Simulation summary

bilayer of α-In2Se3 (fourfold side down) on α-In2Se3 (fourfold side up) midway between AcBbA BcCaB and AcBbA CaAbC stacking, under a vertical pressure of 0.5 GPa, sites lettered from the bottom, anions in capitals; r²SCAN+rVV10 (remark: not checked against measurements; a layer's own planes slip at some shifts, so it may keep its form only by symmetry); energy (enthalpy) relative to AcBbA BcCaB stacking: 25.90 meV per unit cell; vertical separation between the closest atomic planes of neighboring layers: 3.167 angstrom